[r2SCAN+U] LaYNpO₆ (P3̄1c, trigonal): field gradient Vzz (O) = 2.54 ×10²¹ V/m², field gradient's asymmetry (O) = 0.33, quadrupole coupling size (O) = 1.57 MHz, highest NQR line (O) = 0.462 MHz